Computed values

A (010) slab of niobium vanadium antimonide NbVSb<sub>4</sub> (Cm) (3.6 Å slab) was studied in PBEsol+DMFT, where its largest lasting moment of a d shell in the paramagnet equals 2.026 μB and its largest instantaneous moment of a d shell equals 2.655 μB.